First-principles data

Formula & Symmetry & Theory & Result \\
\hline
orthorhombic AgCO$_3$ & Cmcm & r2SCAN meta-GGA & largest atomic moment 0.13 μB; magnetisation 0.00 T; lead of parallel spins over the best other order -3 meV per magnetic atom \\
orthorhombic SbTe$_2$Zn$_3$(130) surface & Cmc2$_1$ & r2SCAN+rVV10 & work function 5.15 eV \\